Computed values

ωB97X-D3(BJ) run on gaseous ZrCl3(NHtBu)⁻, doublet, anion of: (tert-butylamido)trichlorozirconium finished: Hirshfeld spin population on the tert-butylamido ligand = 0.06